DFT results

| compound | space group | system | functional | remark | strain normal to the (110) plane [%] |
|---|---|---|---|---|---|
| Nb₃Ni₄ | I4/mmm | (110)-plane biaxial strain: -0.75% | r2SCAN meta-GGA | - | 0.665 |
| rocksalt terbium monotelluride | - | (110)-plane biaxial strain: +2% | DFT (PBEsol) | doubtful: the cells may be in different spin or electronic states, so their differences needn't come from the stated change | -1.715 |
| SrZn3Ga | I4mm | +0.75% biaxial strain in the (110) plane | r2SCAN meta-GGA | - | -0.664 |
| CrCo₂Ge | P4/mmm | (110)-plane biaxial strain: +1.6% | DFT (PBEsol) | - | -1.874 |
| Nb₅CuAl₄ | P4/mmm | (110)-plane biaxial strain: +1.6% | r2SCAN meta-GGA | - | -2.610 |
| Ti₈Fe₆IrPt | I4/mmm | (110)-plane biaxial strain: -2% | r2SCAN meta-GGA | - | 1.952 |